First-principles data

Crystal; Space group; Functional; Mean Ag Bader volume [Å3]; Mean Au Bader volume [Å3]; Mean Al Bader volume [Å3]
Ag2AuAl; I4/mmm; r²SCAN; 17.0; 22.8; 9.8